According to r2SCAN, an In atom (bonded to 4 O; 3.95 Å from the defect) at interstitial H (charge -1; as H on metal; nearest metals Zn at 1.6 Å, Zn at 1.9 Å, In at 2.2 Å, Zn at 3.0 Å and Zn at 3.1 Å) in amorphous InZnO_x (In/Zn = 1/3) (remark: not checked against measurements; a learned potential made the glass; usually not the lowest form at this charge; without the cell's charged background, about 0.2 eV higher per unit of positive charge; with the core hole its sign may differ) has an initial-state In 1s binding-energy shift (relative to its element's mean in the defect-free film) of 0.14 eV and an initial-state In 1s binding-energy shift (relative to the same atom without the defect) of -0.07 eV.
At the transition-state theory on PBEsol level, one Co adatom on the Ti(0001) surface biaxially compressed by 1.5% (remark: not checked against measurements; the program warned about an electronic state; functionals disagree on its spin) shows a rate per path of hopping in the easiest direction (25 °C) of 5.5e+07 s⁻¹, a rate per path of hopping in the easiest direction (100 °C) of 4.8e+08 s⁻¹, a rate per path of hopping in the easiest direction (250 °C) of 5.8e+09 s⁻¹ and a rate per path of hopping in the easiest direction (400 °C) of 2.3e+10 s⁻¹.
According to DD-PBE0 on r²SCAN geometries, interstitial Hf in amorphous Si₃N₄ (q = +3, midgap Fermi level, mean over the most stable site in each supercell) (remark: not checked against measurements; a learned potential made the glass; the guest binds to a flaw of the glass in some cells; charge or spin leaves the guest in some cells) has a solution energy (against a free Hf atom) of -4.82 eV.
At the r2SCAN level, an interstitial W atom in organosilicate glass (SiCOH) with CH3:Si = 1:1 (charge +2 e, most stable site in each amorphous cell, cell-averaged) (remark: the glass is a bond-switching model) shows a Bader charge of W of 1.97 e and a net spin moment of 1.3 μB.
At the r²SCAN+rVV10//rev-vdW-DF2 level, H loss from adsorbed CH₃CH₂OH to give CH₃CH₂O* and H* on Ir(111) after preadsorption of 1.9 C5H5 per nm² (slab area 1.61 × 10⁻¹⁴ cm² per cell) (remark: the same calculation in rev-vdW-DF2 missed its lab check on clean surfaces' barriers; the layer has a lower arrangement that the search missed; it binds differently on the clean surface; the clean surface's cell may differ in width) shows an energy of the transition state less that on the clean surface, both relative to the gas of 0.06 eV.
At the PBEsol on rescaled r²SCAN geometries level, a freestanding 1.09-nm-thick (111)-oriented thin film of triniobium aluminide (Nb₃Al) (Pm3̄n, #223) (15 atomic layers, Al-terminated on both sides, T = 300 K, transport along [101̄]) (remark: not checked against measurements) shows a ballistic conductance per width of 3.25 G₀/nm, a ballistic conductance per cross-sectional area of 0.233 ×10¹⁵ S/m², a ratio to the bulk's ballistic conductance per area of 0.235 and a ratio to the bulk's conductivity (at the same constant relaxation time) of 0.110.
At the r2SCAN level, an O atom (bonded to 4 In; 3.80 Å from the defect) at an O vacancy with one H 2.0 Å away (charge -1; as H on metal; the missing O was bonded to 1 In, 1 Ga and 1 Zn; the metals nearest to the vacant site are Zn at 1.6 Å, Ga at 1.7 Å, In at 2.3 Å, Zn at 3.4 Å and In at 3.4 Å) in non-crystalline In–Ga–Zn oxide with [In]:[Ga]:[Zn] = 5:1:6 (remark: not checked against measurements; a learned potential made the glass; it may ionize in a larger cell; metals trap two of the electrons, and in HSE06 such forms are almost never as stable as charge +1; without the cell's charged background, about 0.2 eV higher per unit of positive charge; with the core hole its sign may differ) shows an initial-state O 1s binding-energy shift (relative to its element's mean in the defect-free film) of 0.31 eV and an initial-state O 1s binding-energy shift (relative to the same atom without the defect) of 0.04 eV.
According to r2SCAN, an isolated Rh atom dissolved in bond-switching-generated amorphous SiO₂ of standard density (charge 0 e, most stable site in each amorphous cell, cell-averaged) (remark: not checked against measurements; the glass is a bond-switching model) has a solution energy (against bulk Rh) of 3.73 eV and a solution energy (against a free Rh atom) of -1.68 eV.
According to r²SCAN on r²SCAN+rVV10 geometries, a surface Ti atom (bonded to 5 O, and to F of the adsorbate; 1.6 Å below the adsorbate-free surface's top heavy atom; one of 2 alike) beside intact adsorbed ClF3 on hydroxylated anatase TiO2(001), with 4.7 terminal OH per nm² (coverage 0.78 per nm²) (remark: the real surface's full reconstruction is left out; partly dissociated, with a bond stretched by over 18%) has a Bader charge of Ti (ground state) of 2.34 e and a Bader charge of Ti (with the core hole, counting its charge) of 2.14 e.
According to RPBE//rev-vdW-DF2, N2H4 adsorbed on Mo(110) precovered with 1.8 CH2CHCHCH2 per nm² (1.12 nm² cell) (remark: the same calculation in rev-vdW-DF2 missed its lab check on clean surfaces; the layer has a lower arrangement that the search missed) has an adsorption energy (negative if bound) of -0.47 eV and a change in adsorption energy from the clean surface (positive if weaker) of 0.45 eV.
At the PBEsol level, randomly distributed Si vacancies in scandium monosilicide (ScSi) (Cmcm, #63) (starting from ferromagnetic order, with defects on 12% of silicon positions, or 6.2 out of 100 sites in the crystal) (remark: from only two cells; relaxed without spin) shows a density of 3.31 g/cm³ and a volume change from the perfect crystal with as many sites (uncertain by 0.5 points or more) of -1.2 %.
According to HSE06, a defect pair of an O vacancy and C substituting for O in monoclinic gallium(III) oxide (charge -1, spin 1/2, on the O site with 3 Ga at a mean 1.91 Å and the O site with 4 Ga at a mean 2.01 Å, about Cs symmetry, nucleus: O with 3 Ga at 1.83 to 1.93 Å, 1.86 Å from the atom with the most spin, mean of 2 alike) (remark: this charge is never the stable one) has a principal ¹⁷O hyperfine value (smallest in size) of -44.6 MHz, a principal ¹⁷O hyperfine value (middle in size) of -45.3 MHz, a principal ¹⁷O hyperfine value (largest in size) of -77.6 MHz and a core-polarization part of the isotropic ¹⁷O hyperfine coupling of 7.97 MHz.
According to r²SCAN+rVV10, the reaction O-H* + WF6 → O-WF5* + HF (first ligand exchange) on amorphous Al2O3 with 7.2 OH per nm² (1.11 nm² cell) (remark: not checked against measurements; one patch of a glass that a learned potential made) has a reaction energy (from the separated reactants to the separated products, at the best site found) of -0.97 eV.
At the PBEsol at r²SCAN's lattice level, C on O's site next to Y on Zr's site in monoclinic ZrO2 (P21/c) (charge +2, at a 3-fold site of O, C1 symmetry) shows a mean distance from C to 2 O neighbours (for the defect's C) of 1.385 Å.
At the HISS level, the Si vacancy-4H complex in the near-interface region of SiO₂ on strained Si₀.₇₅Ge₀.₂₅(001) matched to Si (3.5 Å deep in Si₀.₇₅Ge₀.₂₅, measured from interface 1) (remark: one site in one model; shallow levels aren't counted) shows a stable charge across the gap of Si0.75Ge0.25 of 0.00 e.
According to r2SCAN, an In atom (bonded to 6 O; 2.63 Å from the defect) at interstitial H (charge -1; as a hydroxyl; nearest metals In at 2.5 Å, In at 2.6 Å, In at 2.8 Å, In at 2.8 Å and In at 3.0 Å) in amorphous In₂O₃ (a-In₂O₃) (remark: not checked against measurements; a learned potential made the glass; it may ionize in a larger cell; metals trap two of the electrons, and in HSE06 such forms are almost never as stable as charge +1; includes a lasting rearrangement of the glass; without the cell's charged background, about 0.2 eV higher per unit of positive charge; with the core hole its sign may differ) has an initial-state In 1s binding-energy shift (relative to its element's mean in the defect-free film) of -0.21 eV and an initial-state In 1s binding-energy shift (relative to the same atom without the defect) of 0.08 eV.